formula & case & method & remark & length of the shortest adsorbate-to-surface Br-Hf bond [Å] & length of the shortest adsorbate-to-surface Si-O bond [Å] & largest change in Br-Si bond length on adsorption [Å] \\
\hline
SiBr₄/m-HfO₂(1̄11) (clean surface) & coverage 0.76 per nm², intact & r²SCAN+rVV10 & at best metastable, as a reacted form is lower in r2SCAN+rVV10; a bond of the surface opens & 2.81 & 1.72 & 0.153 \\